DFT results

| crystal | space group | system | method | remark | result |
|---|---|---|---|---|---|
| orthorhombic Sc₂TiRu₃Si₃ (scandium titanium ruthenium silicide) | Amm2 | - | HSE06 hybrid DFT | doubtful: it includes the strain energy of another functional's geometry | enthalpy of formation -1.06 eV per atom |
| tetragonal SrTe₂ (strontium telluride) | I4/mcm | neutral point defect V_Te, 48-site supercell, μ_Te at the Te-rich limit | HSE06 hybrid DFT | doubtful: it includes the strain energy of another functional's geometry | formation enthalpy 1.05 eV |
| Mg14SiSb | P-6m2 | neutral O interstitial, 32-atom cell | r2SCAN meta-GGA | - | density of states within about 0.4 eV of the Fermi energy 0.319 states/eV per atom |
| hexagonal zirconium(II) oxide(10-11) slab | - | 10.4 Å thin film | HSE06 hybrid DFT | - | density of states within about 0.2 eV of the Fermi energy 0.139 states/eV per atom |
| cubic Sc₆Sn₂O (scandium tin oxide) | Fm-3m | (111) facet, 15.3 Å thin film | DFT (PBEsol) | - | density of states within about 0.2 eV of the Fermi energy 1.277 states/eV per atom |
| trigonal Nb₅WC₃N₃ | P3m1 | neutral point defect V_N (site 1 of 3), 48-atom simulation cell | optB88-vdW | - | density of states within about 0.4 eV of the Fermi energy 0.379 states/eV per atom |
| tetragonal MgRh₃In₂ intermetallic | P4/mmm | point defect Tl_In, site fraction 1/8 | OFR2 | doubtful: it includes the strain energy of another functional's geometry | energy of substitution 1.20 eV |
| tetragonal ZrIrPtZn intermetallic | I-4m2 | - | r2SCAN meta-GGA | - | volume per atom 15.9 Å³ per atom |